DFT results

crystal  theory  remark  result
pseudomorphic Rh on Pt(100)  rev-vdW-DF2  the same calculation in r2SCAN+rVV10 missed its lab check on wetting  differential formation energy per atom of monolayer 1, unstrained bulk metal reference (wetting if negative) 0.32 eV; energy change per atom on transferring metal from its unstrained bulk to monolayer 2 -0.04 eV; energy change per atom on transferring metal from its unstrained bulk to monolayer 3 0.04 eV; change in surface energy on adding the first monolayer, relative to the bulk metal 0.65 J/m²; energy released per atom on forming the first monolayer from free gas-phase atoms (positive if exothermic) 5.79 eV; energy per film atom to move the first monolayer from on top of the substrate to just below its top layer -0.42 eV
pseudomorphic Os on Pt(110)  PBEsol  the same calculation in r2SCAN+rVV10 missed its lab check on wetting  differential formation energy per atom of monolayer 1, unstrained bulk metal reference (wetting if negative) 1.22 eV; energy change per atom on transferring metal from its unstrained bulk to monolayer 2 0.08 eV; energy change per atom on transferring metal from its unstrained bulk to monolayer 3 0.21 eV; change in surface energy on adding the first monolayer, relative to the bulk metal 1.80 J/m²; energy released per atom on forming the first monolayer from free gas-phase atoms (positive if exothermic) 8.24 eV; energy per film atom to move the first monolayer from on top of the substrate to just below its top layer -0.72 eV
pseudomorphic Al on Rh(100)  r²SCAN+rVV10  this method missed its lab check on wetting  differential formation energy per atom of monolayer 1, unstrained bulk metal reference (wetting if negative) -1.46 eV; energy change per atom on transferring metal from its unstrained bulk to monolayer 2 -0.15 eV; energy change per atom on transferring metal from its unstrained bulk to monolayer 3 0.01 eV; change in surface energy on adding the first monolayer, relative to the bulk metal -3.26 J/m²; energy released per atom on forming the first monolayer from free gas-phase atoms (positive if exothermic) 5.20 eV; energy per film atom to move the first monolayer from on top of the substrate to just below its top layer -0.46 eV
pseudomorphic Os on W(100)  RPBE  the same calculation in r2SCAN+rVV10 missed its lab check on wetting  differential formation energy per atom of monolayer 1, unstrained bulk metal reference (wetting if negative) -0.51 eV; energy change per atom on transferring metal from its unstrained bulk to monolayer 2 1.14 eV; energy change per atom on transferring metal from its unstrained bulk to monolayer 3 0.73 eV; change in surface energy on adding the first monolayer, relative to the bulk metal -0.81 J/m²; energy released per atom on forming the first monolayer from free gas-phase atoms (positive if exothermic) 8.11 eV; energy per film atom to move the first monolayer from on top of the substrate to just below its top layer 0.91 eV
pseudomorphic Pt on clean cubic TaN(100)  r²SCAN+rVV10  this method missed its lab check on wetting; depends on the slab's thickness, as the crystal is unstable; includes a change of the substrate itself; a soft, vacancy-free slab, unlike the real crystal; the slab's layers can slide, which moves energies by 0.2 eV  differential formation energy per atom of monolayer 1, unstrained bulk metal reference (wetting if negative) -0.01 eV; energy change per atom on transferring metal from its unstrained bulk to monolayer 2 0.78 eV; change in surface energy on adding the first monolayer, relative to the bulk metal -0.02 J/m²; energy released per atom on forming the first monolayer from free gas-phase atoms (positive if exothermic) 6.12 eV
pseudomorphic V on bare WC(0001), ending in W  RPBE  the same calculation in r2SCAN+rVV10 missed its lab check on wetting  differential formation energy per atom of monolayer 1, unstrained bulk metal reference (wetting if negative) 0.28 eV; energy change per atom on transferring metal from its unstrained bulk to monolayer 2 -0.19 eV; energy change per atom on transferring metal from its unstrained bulk to monolayer 3 0.16 eV; change in surface energy on adding the first monolayer, relative to the bulk metal 0.61 J/m²; energy released per atom on forming the first monolayer from free gas-phase atoms (positive if exothermic) 4.55 eV
Al on Au(100) in pseudomorphic registry  PBEsol  the same calculation in r2SCAN+rVV10 missed its lab check on wetting  differential formation energy per atom of monolayer 1, unstrained bulk metal reference (wetting if negative) -0.28 eV; energy change per atom on transferring metal from its unstrained bulk to monolayer 2 -0.16 eV; energy change per atom on transferring metal from its unstrained bulk to monolayer 3 0.05 eV; change in surface energy on adding the first monolayer, relative to the bulk metal -0.55 J/m²; energy released per atom on forming the first monolayer from free gas-phase atoms (positive if exothermic) 4.09 eV; energy per film atom to move the first monolayer from on top of the substrate to just below its top layer -0.78 eV
Os on Rh(100) in pseudomorphic registry  r²SCAN+rVV10  this method missed its lab check on wetting  differential formation energy per atom of monolayer 1, unstrained bulk metal reference (wetting if negative) 0.82 eV; energy change per atom on transferring metal from its unstrained bulk to monolayer 2 0.05 eV; energy change per atom on transferring metal from its unstrained bulk to monolayer 3 0.21 eV; change in surface energy on adding the first monolayer, relative to the bulk metal 1.84 J/m²; energy released per atom on forming the first monolayer from free gas-phase atoms (positive if exothermic) 7.74 eV; energy per film atom to move the first monolayer from on top of the substrate to just below its top layer -0.84 eV
pseudomorphic Nb/ML-MoS2, where ML denotes a single layer of MoS2  r²SCAN+rVV10  this method missed its lab check on wetting  differential formation energy per atom of monolayer 1, unstrained bulk metal reference (wetting if negative) 1.59 eV; energy change per atom on transferring metal from its unstrained bulk to monolayer 2 -0.02 eV; energy change per atom on transferring metal from its unstrained bulk to monolayer 3 0.03 eV; change in surface energy on adding the first monolayer, relative to the bulk metal 2.93 J/m²; energy released per atom on forming the first monolayer from free gas-phase atoms (positive if exothermic) 5.17 eV
Re on Al(100) in pseudomorphic registry  r²SCAN+rVV10  this method missed its lab check on wetting  differential formation energy per atom of monolayer 1, unstrained bulk metal reference (wetting if negative) 1.65 eV; energy change per atom on transferring metal from its unstrained bulk to monolayer 2 -0.37 eV; energy change per atom on transferring metal from its unstrained bulk to monolayer 3 0.26 eV; change in surface energy on adding the first monolayer, relative to the bulk metal 3.32 J/m²; energy released per atom on forming the first monolayer from free gas-phase atoms (positive if exothermic) 6.31 eV; energy per film atom to move the first monolayer from on top of the substrate to just below its top layer -1.36 eV
pseudomorphic Au on Pd(100)  PBEsol  the same calculation in r2SCAN+rVV10 missed its lab check on wetting; the program warned about an electronic state  differential formation energy per atom of monolayer 1, unstrained bulk metal reference (wetting if negative) -0.45 eV; energy change per atom on transferring metal from its unstrained bulk to monolayer 2 0.00 eV; change in surface energy on adding the first monolayer, relative to the bulk metal -0.95 J/m²; energy released per atom on forming the first monolayer from free gas-phase atoms (positive if exothermic) 4.18 eV; energy per film atom to move the first monolayer from on top of the substrate to just below its top layer 0.33 eV
pseudomorphic Mg on bare ZrN(100)  RPBE  the same calculation in r2SCAN+rVV10 missed its lab check on wetting  differential formation energy per atom of monolayer 1, unstrained bulk metal reference (wetting if negative) 0.08 eV; energy change per atom on transferring metal from its unstrained bulk to monolayer 2 0.02 eV; energy change per atom on transferring metal from its unstrained bulk to monolayer 3 0.03 eV; change in surface energy on adding the first monolayer, relative to the bulk metal 0.12 J/m²; energy released per atom on forming the first monolayer from free gas-phase atoms (positive if exothermic) 1.25 eV
pseudomorphic Os on the bare Ti-face of TiN(111)  r²SCAN+rVV10  this method missed its lab check on wetting; the slab's magnetism may be an artefact  differential formation energy per atom of monolayer 1, unstrained bulk metal reference (wetting if negative) 0.19 eV; energy change per atom on transferring metal from its unstrained bulk to monolayer 2 1.04 eV; energy change per atom on transferring metal from its unstrained bulk to monolayer 3 0.40 eV; change in surface energy on adding the first monolayer, relative to the bulk metal 0.40 J/m²; energy released per atom on forming the first monolayer from free gas-phase atoms (positive if exothermic) 8.37 eV
pseudomorphic Co on Cu(110)  rev-vdW-DF2  the same calculation in r2SCAN+rVV10 missed its lab check on wetting  differential formation energy per atom of monolayer 1, unstrained bulk metal reference (wetting if negative) 0.97 eV; energy change per atom on transferring metal from its unstrained bulk to monolayer 2 -0.12 eV; energy change per atom on transferring metal from its unstrained bulk to monolayer 3 0.03 eV; change in surface energy on adding the first monolayer, relative to the bulk metal 1.68 J/m²; energy released per atom on forming the first monolayer from free gas-phase atoms (positive if exothermic) 4.20 eV; energy per film atom to move the first monolayer from on top of the substrate to just below its top layer -0.36 eV
Al on Pd(100) in pseudomorphic registry  r²SCAN+rVV10  this method missed its lab check on wetting; the slab's magnetism may be an artefact  differential formation energy per atom of monolayer 1, unstrained bulk metal reference (wetting if negative) -1.26 eV; energy change per atom on transferring metal from its unstrained bulk to monolayer 2 -0.24 eV; energy change per atom on transferring metal from its unstrained bulk to monolayer 3 0.00 eV; change in surface energy on adding the first monolayer, relative to the bulk metal -2.66 J/m²; energy released per atom on forming the first monolayer from free gas-phase atoms (positive if exothermic) 5.00 eV; energy per film atom to move the first monolayer from on top of the substrate to just below its top layer -1.20 eV
pseudomorphic Ir/ML-WSe2, where ML denotes a single layer of WSe2  rev-vdW-DF2  the same calculation in r2SCAN+rVV10 missed its lab check on wetting  differential formation energy per atom of monolayer 1, unstrained bulk metal reference (wetting if negative) 3.72 eV; energy change per atom on transferring metal from its unstrained bulk to monolayer 2 0.62 eV; energy change per atom on transferring metal from its unstrained bulk to monolayer 3 0.75 eV; change in surface energy on adding the first monolayer, relative to the bulk metal 6.30 J/m²; energy released per atom on forming the first monolayer from free gas-phase atoms (positive if exothermic) 3.99 eV
epitaxial V film lattice-matched in plane to fcc Co(110)  PBEsol  the same calculation in r2SCAN+rVV10 missed its lab check on wetting  differential formation energy per atom of monolayer 1, unstrained bulk metal reference (wetting if negative) -0.06 eV; energy change per atom on transferring metal from its unstrained bulk to monolayer 2 0.25 eV; energy change per atom on transferring metal from its unstrained bulk to monolayer 3 0.16 eV; change in surface energy on adding the first monolayer, relative to the bulk metal -0.12 J/m²
V on Mg(0001) in pseudomorphic registry  RPBE  the same calculation in r2SCAN+rVV10 missed its lab check on wetting  differential formation energy per atom of monolayer 1, unstrained bulk metal reference (wetting if negative) 1.69 eV; energy change per atom on transferring metal from its unstrained bulk to monolayer 2 0.02 eV; energy change per atom on transferring metal from its unstrained bulk to monolayer 3 0.66 eV; change in surface energy on adding the first monolayer, relative to the bulk metal 3.00 J/m²; energy released per atom on forming the first monolayer from free gas-phase atoms (positive if exothermic) 3.14 eV; energy per film atom to move the first monolayer from on top of the substrate to just below its top layer -0.41 eV
Cu on Rh(111) in pseudomorphic registry  r²SCAN+rVV10  this method missed its lab check on wetting; the slab's magnetism may be an artefact  differential formation energy per atom of monolayer 1, unstrained bulk metal reference (wetting if negative) -0.13 eV; energy change per atom on transferring metal from its unstrained bulk to monolayer 2 -0.01 eV; energy change per atom on transferring metal from its unstrained bulk to monolayer 3 0.06 eV; change in surface energy on adding the first monolayer, relative to the bulk metal -0.34 J/m²; energy released per atom on forming the first monolayer from free gas-phase atoms (positive if exothermic) 4.27 eV; energy per film atom to move the first monolayer from on top of the substrate to just below its top layer 0.24 eV
V grown pseudomorphically on clean θ-TaN(0001) with Ta termination  r²SCAN+rVV10  this method missed its lab check on wetting; the slab's magnetism may be an artefact  differential formation energy per atom of monolayer 1, unstrained bulk metal reference (wetting if negative) -0.03 eV; energy change per atom on transferring metal from its unstrained bulk to monolayer 2 -0.04 eV; energy change per atom on transferring metal from its unstrained bulk to monolayer 3 0.21 eV; change in surface energy on adding the first monolayer, relative to the bulk metal -0.06 J/m²; energy released per atom on forming the first monolayer from free gas-phase atoms (positive if exothermic) 4.94 eV
Pt on Fe(100) in pseudomorphic registry  PBEsol  the same calculation in r2SCAN+rVV10 missed its lab check on wetting  differential formation energy per atom of monolayer 1, unstrained bulk metal reference (wetting if negative) -0.70 eV; energy change per atom on transferring metal from its unstrained bulk to monolayer 2 0.13 eV; energy change per atom on transferring metal from its unstrained bulk to monolayer 3 0.03 eV; change in surface energy on adding the first monolayer, relative to the bulk metal -1.45 J/m²
pseudomorphic Mg/TiC(100) with a clean substrate surface  r²SCAN+rVV10  this method missed its lab check on wetting  differential formation energy per atom of monolayer 1, unstrained bulk metal reference (wetting if negative) -0.48 eV; energy change per atom on transferring metal from its unstrained bulk to monolayer 2 0.05 eV; energy change per atom on transferring metal from its unstrained bulk to monolayer 3 0.05 eV; change in surface energy on adding the first monolayer, relative to the bulk metal -0.83 J/m²; energy released per atom on forming the first monolayer from free gas-phase atoms (positive if exothermic) 2.30 eV
W on Ag(110) in pseudomorphic registry  PBEsol  the same calculation in r2SCAN+rVV10 missed its lab check on wetting  differential formation energy per atom of monolayer 1, unstrained bulk metal reference (wetting if negative) 3.63 eV; energy change per atom on transferring metal from its unstrained bulk to monolayer 2 -0.47 eV; energy change per atom on transferring metal from its unstrained bulk to monolayer 3 0.09 eV; change in surface energy on adding the first monolayer, relative to the bulk metal 5.01 J/m²; energy released per atom on forming the first monolayer from free gas-phase atoms (positive if exothermic) 5.51 eV; energy per film atom to move the first monolayer from on top of the substrate to just below its top layer -1.05 eV
pseudomorphic Co on Ag(110)  r²SCAN+rVV10  this method missed its lab check on wetting; the reference is hcp Co, though this method puts fcc lower  differential formation energy per atom of monolayer 1, unstrained bulk metal reference (wetting if negative) 1.29 eV; change in surface energy on adding the first monolayer, relative to the bulk metal 1.75 J/m²